DFT results

Compound, Symmetry, Case, Functional, Remark, Result
reaction MoCp(CO)2(NO)* → Mo(cyclo[CCHCHCHCH])(CO)2(NO)* + H* on Mo(110) precovered with 1.7 (Cp) per nm², -, periodic surface cell of 1.75 square nanometres, rev-vdW-DF2, "this method missed its lab check on clean surfaces' barriers; the barrier may be too high, as the path starts above the reactants' lowest state", ETS relative to the gas-phase reactant -3.97 eV
"bare Si0.5Ge0.5(100), with buckled dimers (p(2×2))", -, "reaction Ge2H6 → GeH2* + H* + GeH3* (in which further bonds part too), 1.22 nm² cell", r²SCAN+rVV10, this method missed its lab check on barriers; a lower path may exist; one random arrangement of the alloy, barrier height measured from the adsorbed state 0.65 eV; ΔE‡ relative to the separated reactants -0.06 eV
dimer-to-monomer reaction (ZnBr₂)2 → ZnBr₂ + ZnBr₂ in the vapor phase, -, -, ωB97M-V//ωB97X-D3(BJ), not checked against measurements, "bond strength (BDE, 0 K) 0.86 eV"
gas-phase reaction ZnI2 + H2O → ZnI(OH) + HI, -, -, r²SCAN-D4//ωB97M-V, not checked against measurements; the saddle lies below the separated products; the barrier from the reactants' complex may be much higher, "apparent enthalpy barrier of the single step at 298 K, relative to infinitely separated reactants 74.4 kJ mol⁻¹"
the reaction SiClI* → SiI* + Cl* on Si-terminated Mo3Si(110), -, -, harmonic transition-state theory on RPBE//rev-vdW-DF2, -, "log₁₀ of the forward rate constant kf (s⁻¹) at 200 °C 6.9; log₁₀ of the forward rate constant kf (s⁻¹) at 300 °C 7.9; log₁₀ of the forward rate constant kf (s⁻¹) at 400 °C 8.6; log₁₀(k_−1/s⁻¹), reverse step, per site with θ = 1 for each reacting adsorbate, T = 300 °C 8.6"
"InGaZnO₄ (amorphous, low density, 5.53 g/cm³)", -, "O atom (bonded to 4 In; 3.18 Å from the defect) at an O vacancy holding two H (charge +2; as one H on metal and a hydroxyl; the missing O was bonded to 2 In and 2 Zn; nearest metals In at 1.9 Å, In at 2.1 Å, Zn at 2.4 Å, Zn at 3.1 Å and Ga at 3.6 Å)", LAK on r²SCAN geometries, such values missed their lab check; a learned potential made the glass, ¹⁷O quadrupolar coupling constant C_Q 1.93 MHz
wurtzite gallium mononitride, P6₃mc, "N vacancy defect (Vac_{N}), charge +2, spin 1/2, about C3v symmetry, nucleus: Ga with 3 N at 1.89 to 1.90 Å, with the most spin, mean of 3 alike", PBEsol on HSE06 geometries, this charge is never the stable one; the isotropic part lacks core polarization, "Fermi contact term for ⁶⁹Ga 97.2 MHz; b(⁶⁹Ga) (axial hf term, A∥ = a + 2b) 26.5 MHz"
Ir(CH₂CHCH₂)₃(a) + H(a) → Ir(CH₂CHCH₂)₂(a) + CH₃CHCH₂(a) step at the silicon-terminated (011) plane of IrSi (indexed with b < a < c), -, -, r²SCAN+rVV10//rev-vdW-DF2, this method puts whole depositions too far uphill, ΔE_rxn (species adsorbed separately) -1.86 eV
zinc-blende indium monophosphide, F4̄3m, "Si interstitial (Siᵢ), 1×10²⁰ cm⁻³ of defects in the +2 charge state, neglecting phonon-carrier scattering", HSE06 (partly with r²SCAN force constants) + T-matrix and Boltzmann transport, the same calculation in r2SCAN missed its lab check on dopants that give free carriers; the defect's scattering is probably a little low, "thermal conductivity (lattice part, 200 K) 41.2 W/mK; thermal conductivity (lattice part, 400 K) 22.7 W/mK; thermal conductivity (lattice part, 600 K) 16.0 W/mK"
the reaction CH3C(CH)N* → CH3C(C)N* + H* on Al/Ni-terminated NiAl(110), -, -, RPBE//rev-vdW-DF2, not checked against measurements, ΔE_rxn (species adsorbed separately) 0.57 eV
dimolybdenum nitride, I4₁/amd, "freestanding 0.43-nm-thick (100)-oriented thin film, [010] transport, 2 ML slab, 300 K", RPBE on rescaled r²SCAN geometries, not checked against measurements, ballistic electrical conductance per unit width with a rigid -0.2 eV shift of the Fermi level 5.05 G₀/nm; ballistic electrical conductance per unit width with a rigid -0.1 eV shift of the Fermi level 6.61 G₀/nm; ballistic electrical conductance per unit width with a rigid +0.1 eV shift of the Fermi level 5.93 G₀/nm; ballistic electrical conductance per unit width with a rigid +0.2 eV shift of the Fermi level 5.60 G₀/nm
monoclinic (P21/c) HfO2 with uncompensated vacancies on 1.56% of the O sites, -, "clamped to the polar phase's (111) plane at -2% biaxial strain, in its own lowest orientation, Hf32O63 cell", r²SCAN+rVV10, the monoclinic phase is strongly distorted, mass density ρ 10.239 g/cm3; effective frequency of the polar phonons 319 cm^-1
Si(100)-(2×1):H with one H per dimer atom, -, "SiH3Cl adsorbed, 1.18 nm² periodic slab model", optB88-vdW//r²SCAN+rVV10, not checked against measurements, "molecular adsorption energy, E(surface + molecule) − E(surface) − E(molecule) -0.34 eV"
amorphous oxide of Ga and Zn in the atomic ratio 1:1, -, "Zn atom (bonded to 5 O at 2.03 to 2.21 Å), quenched structure 2, no defects", r²SCAN, such values missed their lab check; a learned potential made the glass, ⁶⁷Zn C_Q 13.0 MHz; quadrupolar asymmetry parameter ηQ 0.58
amorphous oxide of Ga and Zn in the atomic ratio 1:2, -, "Zn atom (bonded to 5 O; 2.93 Å from the defect) at interstitial H (charge +1; as a hydroxyl; nearest metals Ga at 2.4 Å, Zn at 2.4 Å, Zn at 2.4 Å, Zn at 2.7 Å and Zn at 2.9 Å)", HSE06 on r²SCAN geometries, such values missed their lab check; a learned potential made the glass; includes a lasting rearrangement of the glass, ⁶⁷Zn C_Q -30.2 MHz
electron-induced heterolytic cleavage SnOI → SnO⁺ + I⁻ in the gas phase, -, -, B2GP-PLYP-D3(BJ)//ωB97X-D3(BJ), not checked against measurements, thermodynamic threshold energy at 0 K 7.42 eV
amorphous oxide with a metal composition of In:Ga:Zn = 4:2:3, -, "Zn atom (neighbours O at 1.94, 2.06 and 2.08 Å; H at 1.63 Å; nearest metal In at 3.13 Å; 1.63 Å from the defect) at interstitial H (charge -1; as H on metal; nearest metals Zn at 1.6 Å, In at 1.9 Å, In at 2.4 Å, In at 3.1 Å and In at 3.2 Å)", HSE06 ΔSCF on r²SCAN geometries, "not checked against measurements; a learned potential made the glass; usually not the lowest form at this charge; includes a lasting rearrangement of the glass; without the cell's charged background, about 0.2 eV higher per unit of positive charge", Zn 2p XPS binding energy shift vs. the mean over Zn atoms in the defect-free film 0.02 eV
alpha-aluminum(III) oxide, R3̄c, "F–Mg defect pair (F_{O}–Mg_{Al}), lowest-energy structure taken separately for each charge", r²SCAN, the pair may not be bound; not checked against measurements, "relaxation volume ΔV_rel of the -2 charge state, Fermi energy at the valence band edge 11.3 Å³; relaxation volume at charge -2, Fermi level at the bottom of the conduction band -4.6 Å³; rate of change of the formation energy with equibiaxial tensile strain in (001), charge -2, Fermi level at the top of the valence band -493 meV/%; rate of change of the formation energy with uniaxial-stress tensile strain along [100], q = -2, Fermi energy at the valence band edge, lowest value over orientations -193 meV/%; max. dE_f/dε over orientations (uniaxial stress ∥ [100], tensile ε > 0, q = -2, EF = E_VBM) -159 meV/%"
low quartz (silicon(IV) oxide), -, "Ga–N defect pair (Ga_{Si}–N_{O}), charge -1, spin 1/2, about C1 symmetry, nucleus: O with 2 Si at 1.61 to 1.63 Å, 2.68 Å from the atom with the most spin", HSE06, -, ¹⁷O A_iso -4.89 MHz; uniaxial hyperfine constant b of the oxygen-17 nucleus (A∥ = a + 2b) -6.23 MHz; ¹⁷O nuclear quadrupole coupling e²Qq/h -5.16 MHz; electric field gradient asymmetry parameter 0.35; local spin population from Voronoi analysis 0.033 electrons; local s-channel spin population (PAW-sphere projection) 0.001 electrons
SiHCl₃(a) → SiCl₃(a) + H(a) on the Si-terminated (110) face of Mo₅Si₃, -, -, harmonic transition-state theory on RPBE//rev-vdW-DF2, the saddle is mainly another motion than the bond's breaking, "log₁₀(k_−1/s⁻¹), reverse step, per site with θ = 1 for each reacting adsorbate, T = 300 °C 3.5; log10 of the probability of reaction per surface impingement from the gas at 300 °C -8.9"
SiClI adsorbed on the Si-terminated TaSi₂(101̄2) surface, -, -, RPBE//rev-vdW-DF2, "the same calculation in rev-vdW-DF2 missed its lab check; some starts fell apart, so it may be short-lived", "formation energy relative to HCl(g), SiH₄(g), HI(g) and H₂(g) -1.34 eV"
bare Co(0001), -, "3-hexyne adsorbed, 0.84 nm² cell, gas at 10 Pa", transition-state theory on optB88-vdW//r²SCAN+rVV10, not checked against measurements, "common logarithm of the fraction of sites occupied by the intact molecule at equilibrium at 250 °C, disregarding reactions 0.0"
"Gd-doped, O-deficient tetragonal ZrO₂ (P42/nmc) with Gd on 6.25% of cation sites and compensating vacancies on 1.56% of O sites", -, "epitaxially strained to the (111) plane of the polar phase at +1% biaxial strain, in its own lowest-energy orientation, single Zr₃₀Gd₂O₆₃ SQS", LDA, not checked against measurements, average high-frequency dielectric constant ε∞ 5.49
the reaction CH3C(C)CC(CH)CH2* + O* → CH2C(C)CC(CH)CH2* + OH* on Ru(10-15), -, -, harmonic transition-state theory on optB88-vdW//rev-vdW-DF2, the same calculation in rev-vdW-DF2 missed its lab check on barriers, "log10(kf/s⁻¹) at 200 °C, per site at unit coverages 0.5; log10(kf/s⁻¹) at 300 °C, per site at unit coverages 2.5; log10(kf/s⁻¹) at 400 °C, per site at unit coverages 3.9; log₁₀(k_−1/s⁻¹), reverse step, per site with θ = 1 for each reacting adsorbate, T = 300 °C 2.7"